Calculated properties

| crystal | space group | system | functional | remark | result |
|---|---|---|---|---|---|
| NbSi<sub>2</sub> | P6<sub>2</sub>22 | vacancy-assisted Mn migration, substitutional on the Nb site, paired with V_Nb | RPBE on r2SCAN geometries | - | Mn magnetic moment in the lowest-energy configuration 0.36 μ_B |
| Ru | P6<sub>3</sub>/mmc | Mn solute atom at the (0001) surface, Mn replacing one edge Ru atom every 8.1 Å along the close-packed, square-faceted A step, on unreconstructed vicinal (01-19) with alternating A and B steps an average of 10.5 Å apart | r2SCAN+rVV10 on rescaled PBEsol geometries | this functional magnetizes the slab | local magnetic moment on Mn 3.9 μ_B |